0.463 at.% Al-substituted Ge (Fd-3m, impurity density 2.0×10²⁰ cm⁻³), non-SOC calculation, ordered array of neutral impurities, host at its undoped r2SCAN lattice constants, conduction band edge defined at L / r2SCAN (remark: not checked against measurements) / rms hole–impurity matrix element times supercell volume at momentum transfer 0.37 Å⁻¹, 0.16 eV from the band edge 61 eV Å³
0.463 at.% Al-substituted Si (Fd-3m, impurity density 2.3×10²⁰ cm⁻³), regularly spaced neutral dopants, constrained to the pristine r2SCAN cell, no SO coupling / TASK on r2SCAN geometries (remark: not checked against measurements) / rms hole–impurity matrix element times supercell volume at momentum transfer 0.39 Å⁻¹, 0.12 eV from the band edge 120 eV Å³